Calculated properties

Compound; Symmetry; Method; Result
Mg8Ga; I4/mmm; r2SCAN; magnetic moment 0.00 μB per atom
Dy2Pd2In intermetallic; P4/mbm; phonons alone in r2SCAN, at 300 K; electron λ_mfp (300 K, r2SCAN) 6.2 nm
sodium lutetium fluoride (NaLu2F7); R-3m; DD-r2SCANH with spin-orbit coupling; energy by which the lowest direct gap exceeds the band gap with the DD-r2SCANH functional 0.02 eV
NaMn3(CO3)4; C2; r2SCAN+U; "mass density 3.32 g cm⁻³; E_compound − E_competing phases 18 meV/atom; DOS(E_F) 0.22 per eV per atom"